DFT results

Ca2GeSn3O6 (#8) by PBEsol → formation enthalpy -1.78 eV/atom
PbSnS2, sheet by HSE06@PBE → E_vac − E_VBM 4.79 eV
Y2Sc3InAl2N8 (#6) by PET-MAD-S 1.6 (machine-learned potential) → Voigt–Reuss–Hill shear modulus 116.4 GPa, Young's modulus E in the Hill approximation 289.5 GPa, maximum zone-centre vibrational frequency of the computational cell 696.3 1/cm, enthalpy of mixing ΔH_mix from the R3m end members YSc2AlN4 and YIn2AlN4 4.080 meV atom⁻¹, Poisson's ratio νH in the Hill approximation 0.244, longitudinal wave velocity of the polycrystalline aggregate 8.018 km s⁻¹
TaWN2 (#44), (100)-oriented surface, film thickness 5.8 Å by PBE → surface energy per unit area 2.33 J m-2